DFT results

CaMg4Sn2 [P42/mnm] by DFT-r2SCAN -> E_f -0.3 eV/atom
Mg2Rh4SnGe [P4/mmm] by DFT-r2SCAN (remark: metallic, and in good metals electrons carry most of the heat) -> B/G 2.94, vl 5.23 km/s, transverse acoustic velocity 2.53 km/s, Debye sound velocity vD 2.85 km/s, characteristic Debye temperature Θ 346 K, κph,min 0.96 W/(m K)
NiMnTe [F-43m] by DFT-r2SCAN -> R(450 nm) 51 %, R(550 nm) 47 %, R(633 nm) 43 %, R(650 nm) 43 %
CaRhIrP2 [C2/m] by DFT-r2SCAN -> interband imaginary permittivity ε″ at 3 eV 10, interband imaginary permittivity ε″ at 5 eV 7.4
MnAuZn2 [Fm-3m] by r2SCAN + SOC -> Mn orbital moment for magnetization along the a axis 0.021 Bohr magnetons, Au orbital moment for magnetization along the a axis 0.022 Bohr magnetons
CaRhAl11 [C2/m] by DFT-r2SCAN -> C44 43.1 GPa, C55 44.7 GPa, C66 52.0 GPa, C15 1.1 GPa, C25 -9.2 GPa, C35 1.5 GPa
CaVSi2O6 [C2/c] by r2SCAN+U -> elastic shear modulus 64.9 GPa, Young's modulus (Y) 164 GPa, negative ratio of transverse to axial strain 0.27, crystal density 3.57 g/cc, inverse volume compressibility 111 GPa, universal anisotropy factor AU 0.79
LaFeO2(O2) [P-1] by r2SCAN+U -> average Bader volume of La 18.2 Å3, average Bader volume of Fe 9.2 Å3, average Bader volume of O 12.6 Å3
MnF2 [Pbcn] by r2SCAN+U -> C11 108 GPa, C12 75.4 GPa, C13 75.8 GPa, C22 101 GPa, C23 51.6 GPa, C33 120 GPa
double perovskite Cs2NaFeCl6 by r2SCAN+U+rVV10 shifted to the HSE06 gap -> long-wavelength refractive index 1.80, ion-clamped dielectric constant 3.25, optical constant n at 589 nm 1.87, Vd 13, photon energy at which the direct absorption coefficient reaches 1 μm⁻¹ 3.28 eV, theoretical onset energy in excess of the band gap Eg 0.17 eV
Ca6MgAg5 [P2/m] by DFT-r2SCAN -> Drude plasma energy ħΩ_p 5.29 eV, rms electron group velocity at EF 5.69 ×10⁵ m/s, ρ·λ 11.2 ×10⁻¹⁶ Ω m², lowest plasma frequency ωp 4.99 eV, Drude plasma energy (maximum over directions) 5.45 eV, best-axis ρλ 10.6 ×10⁻¹⁶ Ω m²
La [P6/mmm] by DFT-r2SCAN -> incompressibility 26 GPa; vs experimental value: La (P63/mmc): bulk modulus = 24.3 GPa (300 K)
CuNi2Te4 [Fd-3m] by DFT-r2SCAN -> mean atomic volume 23 Å³/atom
Rh2GaAl [P4/mmm] by DFT-r2SCAN -> EFG Vzz (Rh) -0.33 ×10²¹ V/m², rhodium electric field gradient (EFG) asymmetry parameter 0.53, EFG Vzz (Ga) 0.87 ×10²¹ V/m², gallium electric field gradient (EFG) asymmetry parameter 0.00, abs(CQ) for Ga 3.61 MHz, highest-frequency Ga NQR line 1.80 MHz
LiTaCl6 [P-31m] by r2SCAN+rVV10 -> electron DOS effective mass 6.8 mₑ, NC (300 K) 4.4e+20 cm⁻³, energy of the next conduction band above the lowest one 0.13 eV, hole effective mass 2.8 mₑ, hole DOS effective mass 4.3 mₑ, effective density of states for holes at T = 300 K 2.2e+20 cm⁻³
NbFeB4 [Pbam] by DFT-r2SCAN -> EFG Vzz (Nb) -2.05 ×10²¹ V/m², niobium electric field gradient (EFG) asymmetry parameter 0.82, abs(CQ) for Nb 15.9 MHz, highest-frequency Nb NQR line 2.50 MHz, EFG Vzz (Fe) -0.77 ×10²¹ V/m², iron electric field gradient (EFG) asymmetry parameter 0.40